First-principles data

1. Sc4AsSb2Bi (P2/m, monoclinic), -3.6% biaxial strain in the (001) plane: r2SCAN lattice constant a 6.857 Å, lattice constant b 3.953 Å, lattice constant c 7.334 Å, density 6.217 g/cm³, mean distance to the nearest neighbour 2.828 Å, shortest distance from Sb to its first shell of neighbours 2.841 Å